Calculated properties

Q: What does r²SCAN+rVV10 on r²SCAN geometries give for decohesion at a (111) layer of titanium atoms substituting for cobalt in CoSi2 (Fm-3m, #225) (C1 fluorite type, Ti density 2.05 nm⁻² (1/4 planar primitive cells), cell kept neutral, split between atomic planes 1.53 Å apart, Si as the outermost layer on each side) (remark: not checked against measurements)?
A: The change in relaxed ideal work of fracture per Ti atom (energy at the new surface minus that in the bulk, negative if embrittling) is -1.23 eV, the relative change in relaxed cleavage energy compared with the pristine crystal is -10.5 % and the relaxed W_sep (total for the two surfaces) is 3.44 J m⁻².

Task: estimate the r2SCAN result for BeSe (F-43m, #216) (fully relaxed (111)[1-10] shear deformation).
Answer: shortest interatomic distance d(Be–Se) at the highest stress for pairs that were neighbours before straining 2.18 Å and largest separation of initially neighbouring beryllium and selenium atoms at the highest stress reached 2.42 Å

Task: estimate the LAK on r²SCAN geometries result for an In atom (bonded to 5 O; 3.78 Å from the defect) at interstitial H (charge +1; as a hydroxyl; nearest metals Zn at 2.3 Å, In at 2.4 Å, In at 2.4 Å, In at 2.6 Å and In at 3.7 Å) in amorphous indium zinc oxide with an atomic In:Zn ratio of 5:1 (remark: such values missed their lab check, which had only other elements; a learned potential made the glass; the sign means little, as η is near 1).
Answer: C_Q(¹¹⁵In) 307 MHz

Q: What does rev-vdW-DF2 give for an ordered monolayer of the phosphonic acid C8H19O3P (R-PO(OH)2 → RPO3H* + ½ H2, R = octyl) on bare (100) surface of ZrN (Γ = 4.77 molecules nm⁻², 1/cell) (remark: this kind of calculation missed its lab check; such tilts were far too large)?
A: The chain tilt angle from the surface normal is 26 °.

Task: estimate the r2SCAN result for a Ga atom (bonded to 4 O; to 5 O without the defect; 3.21 Å from the defect) at an O vacancy (charge 0; the missing O was bonded to 1 In, 1 Ga and 1 Zn; nearest metals In at 2.3 Å, Zn at 2.3 Å, Ga at 2.6 Å, Ga at 2.6 Å and Zn at 3.2 Å) in amorphous In-Ga-Zn oxide (In:Ga:Zn = 1:4:1) (remark: such values missed their lab check; a learned potential made the glass; it may ionize in a larger cell; includes a lasting rearrangement of the glass).
Answer: NQCC C_Q for Ga-71 -19.0 MHz and electric-field-gradient (EFG) asymmetry η 0.81

Task: estimate the harmonic transition-state theory on RPBE//rev-vdW-DF2 result for RhCl(CO)2* → RhCl(CO)* + CO* on CH3-precovered Rh(111) (6.0 CH3/nm²) (1.01 nm² of surface per periodic cell) (remark: the barrier may be too high, as the path starts above the reactants' lowest state; the layer rearranges into a higher form than its reference, and a lower one may exist; the search may have missed a lower arrangement of the layer; any barrier to entering the layer is left out; may be too fast, as any rise to the separated fragments isn't counted).
Answer: log10 of the reactive sticking probability at 300 °C, assuming no blocking by the layer -2.7

Q: What does transition-state theory on rev-vdW-DF2//r²SCAN+rVV10 give for the reaction Si-H* + Ti(OMe)4 → Si-Ti(OMe)3* + MeOH (ligand exchange on a hydrogen-ended surface) on Si(100)-(2×1) with a monolayer of hydrogen (one H on every dimerized Si) (calculated in a cell of 1.18 square nanometers) (remark: not checked against measurements)?
A: The log_10 k(100 °C) for barrier crossing by the adsorbed reactant (k in s⁻¹) is -2.8, the log_10 k(200 °C) for barrier crossing by the adsorbed reactant (k in s⁻¹) is 0.5, the log_10 k(300 °C) for barrier crossing by the adsorbed reactant (k in s⁻¹) is 2.6 and the log_10 k(400 °C) for barrier crossing by the adsorbed reactant (k in s⁻¹) is 4.1.

Q: What does r²SCAN ΔSCF give for the Al-S pair (Al(C)–S(C)) in diamond (C) (charge -1, atom: S with 3 C at 1.72 to 1.75 Å and 1 Al at 1.99 Å, part of the defect) (remark: such values missed their lab check, which had only other elements; one k-point can split like atoms by about 0.3 eV)?
A: The ΔEB(S 2p) relative to S_C (q = +2) is -7.44 eV, the initial-state contribution to the S 2p core-level shift relative to substitutional S on the C site in charge state +2 is -7.44 eV and the core-hole screening contribution to the S 2p binding-energy shift with respect to substitutional S_C with charge +2 is 0.00 eV.

Task: estimate the r²SCAN ΔSCF on r²SCAN+rVV10 geometries result for a surface O atom (bonded to 2 Ta, and to Ti of the adsorbate; 1.8 Å below the adsorbate-free surface's top heavy atom) beside the adsorbed product of the step O-H* + Ti(OiPr)4 → O-Ti(OiPr)3* + iPrOH on am-Ta2O5 with a surface OH concentration of 4.7 per nm² (adsorbate coverage of 0.79 per nm²) (remark: its lab check passed, but had no case like this; one small patch, and a learned potential made the glass; the surface is metastable, as it has a lower form; the product may have lower forms).
Answer: O 1s BE (vs. E_vac of the adsorbate-free surface, one-point calibration to experiment) 534.95 eV, O 1s binding energy shift relative to the substrate peak -0.28 eV, initial-state O 1s chemical shift referenced to the substrate signal -0.28 eV and O 1s core-level shift from the substrate line (final-state part only) 0.00 eV

Task: estimate the rev-vdW-DF2 result for the reaction Ru(Me-amd)2(CO)2* + H* → Ru(Me-amd)(CO)2* + HMe-amd* on Ru(0001) (HMe-amd: N,N'-dimethylacetamidine, Me-amd: N,N'-dimethylacetamidinate) (remark: this method puts whole depositions too far uphill; a ligand is bound by another atom than usual).
Answer: reaction energy at infinite separation of the adsorbed species -0.32 eV

Task: estimate the DD-r²SCAN result for S on P's site next to a vacancy of In in zinc-blende InP (F-43m) (in its lowest form at each charge) (remark: the spin is unsure).
Answer: minimum principal component of the elastic dipole tensor for q = 0 (positive = expansive) -5.1 eV, middle principal value of the elastic dipole tensor Pij at q = 0 (positive = expands the crystal) -4.9 eV and maximum eigenvalue of the elastic dipole tensor Pij for q = 0 (positive = expansive) 0.0 eV

Q: What does transition-state theory with Eckart tunneling on PBE0-D3(BJ)//ωB97X-D3(BJ) give for the gas-phase acac-for-silyl exchange Cu(acac)2 + SiH2Cl2 → Cu(SiHCl2)(acac) + Hacac (Hacac: acetylacetone (enol), acac: acetylacetonate) (remark: not checked against measurements)?
A: The log10(k∞/cm³ molecule⁻¹ s⁻¹) at 100 °C is -30.7, the log10(k∞/cm³ molecule⁻¹ s⁻¹) at 200 °C is -27.3, the log10(k∞/cm³ molecule⁻¹ s⁻¹) at 300 °C is -25.1 and the log10(k∞/cm³ molecule⁻¹ s⁻¹) at 400 °C is -23.5.

Q: What does binary-encounter-Bethe (BEB) theory on G0W0 levels//ωB97X-D3(BJ) give for gaseous Si(tBu)Cl2 (name: (tert-butyl)dichlorosilicon) (remark: not checked against measurements)?
A: The incident electron energy at maximum ionization cross section is 69 eV.

Q: What does ωB97M-V/SMD//B3LYP-D4 with no outer waters and a literature proton hydration energy give for the reaction [WO(C6H4O2)(C6H5O2)(OH)](aq) ⇌ [WO(C6H4O2)2(OH)]⁻(aq) + H⁺(aq) (ligand, in any protonation state: catecholate) (remark: this method missed its lab check; the method's mean absolute error on like measurements is 4.1 log units)?
A: The pK_a at 25 °C is -2.3 and the standard-state reaction Gibbs free energy (25 °C) is -12.9 kJ/mol.

Task: estimate the r²SCAN+rVV10 result for the band of the symmetric stretch of H bonded to Mo and Si (mixed with the antisymmetric stretch of H bonded to Mo and Si; 2 modes per cell) at the reacting site before the step SiH3* → SiH2* + H* (earlier: SiH4 dissociates at its bond to H) on clean Mo(110) (cell covering 1.1 square nanometres) (remark: not checked against measurements).
Answer: out-of-plane IR intensity per cell 20 km/mol

Task: estimate the r²SCAN molecular dynamics result for one impact of a neutral 35 eV Ar atom on a-Si3N4 with F and NH (rearranged structure) (impinging normally, impact parameters 1.77 Å (H, 0.7 Å above the top) and 1.30 Å (N, at the top), slab 0 K) (remark: one trajectory, not a mean; a learned potential made the glass).
Answer: maximum depth d_max of Ar below the topmost host atom (negative above it) 0.42 Å, projectile–F distance of closest approach 2.71 Å, projectile–H distance of closest approach 1.91 Å, projectile–N distance of closest approach 1.78 Å, projectile–Si distance of closest approach 1.66 Å and highest single-atom silicon recoil energy in the target 3.40 eV

Task: estimate the r²SCAN on r²SCAN+rVV10 geometries result for an N atom (in C4H12NSi; bonded to H, C and Si, and to Ti of the surface) of the adsorbed product of the step SiH2(NHtBu)2 → SiH2(NHtBu)* + NHtBu* on bare TiN(100) (coverage 0.86 per nm²) (remark: the program warned about the relaxation's electronic state; the product may have lower forms).
Answer: Bader charge on N in the ground state -1.62 e

Q: What does G0W0@ωB97X-D3(BJ)//ωB97X-D3(BJ) give for gaseous OF2 (name: oxygen difluoride)?
A: The IE of occupied level 1, numbered from the top with degenerate levels merged is 13.4 eV, the IE of occupied level 2, numbered from the top with degenerate levels merged is 16.4 eV, the IE of occupied level 3, numbered from the top with degenerate levels merged is 17.1 eV, the IE of occupied level 4, numbered from the top with degenerate levels merged is 19.5 eV and the IE of occupied level 5, numbered from the top with degenerate levels merged is 20.0 eV.

Q: What does HSE06 give for Br incorporated on the O sublattice in α-quartz GeO2 (P3121, #152) (remark: the host's gap may be too narrow; this method missed its lab check)?
A: The transition level (−/+) above Ev is 4.80 eV and the transition level (−/+) below Ec is 0.79 eV.

Task: estimate the LDA result for ZrO2:Zn (Pca2₁, 3.12% cation-site substitution, 1.56% of O sites vacant for charge balance) (-2% biaxially strained (001) film, disorder represented by a single Zr31ZnO63 SQS, concerted polarization flip along the tetragonal pathway) (remark: the same calculation in r2SCAN+rVV10 missed its lab check; real films switch at far lower fields).
Answer: forward intrinsic coercive field (maximum-slope estimate from the switching path) 9.1 MV/cm and intrinsic coercive field for backward switching, from the steepest slope of the energy path 9.5 MV/cm

Task: estimate the PBEsol on HSE06 geometries result for the Cl-Si pair (Cl(O)–Si(Al)) in corundum (Al2O3) (charge -1, spin 1/2, about C1 symmetry, nucleus: Cl with 3 Al at 2.13 to 2.22 Å, part of the defect, 2.71 Å from the atom with the most spin) (remark: the isotropic part lacks core polarization; in a test radical the isotropic part was over 25% off the all-electron value).
Answer: a_iso(³⁵Cl) 38.5 MHz and ³⁵Cl dipolar hyperfine constant T (A∥ = a_iso + 2T) 4.54 MHz

Q: What does LAK on r²SCAN geometries give for an O atom (bonded to 3 In and 1 Ga; 2.55 Å from the defect) at an O vacancy (charge 0; the missing O was bonded to 3 In and 1 Ga; nearest metals In at 2.0 Å, In at 2.1 Å, In at 2.1 Å, Ga at 2.3 Å and Ga at 4.0 Å) in amorphous indium gallium oxide with an atomic In:Ga ratio of 2:1 (remark: such values missed their lab check; a learned potential made the glass; it may ionize in a larger cell)?
A: The ¹⁷O NMR quadrupolar coupling parameter C_Q is 2.71 MHz.

Q: What does r2SCAN give for a Ga atom (bonded to 4 O at 1.82 to 1.91 Å) (the 3rd highest in coupling of 3 such) in amorphous In-Ga oxide (In:Ga = 1:1) (defect-free, quenched sample 6) (remark: such values missed their lab check; a learned potential made the glass)?
A: The NQCC C_Q for Ga-71 is -11.8 MHz and the electric-field-gradient (EFG) asymmetry η is 0.63.

Task: estimate the r²SCAN+rVV10//rev-vdW-DF2 result for Hf(NH3)Br* → Hf(HBr)(NH2)* on Hf/N-terminated HfN(100) (remark: the same calculation in rev-vdW-DF2 missed its lab check; the path's real top is probably higher; only an estimate, as no saddle converged; a reactant or product has no intact minimum).
Answer: forward activation barrier from the adsorbed reactant 1.84 eV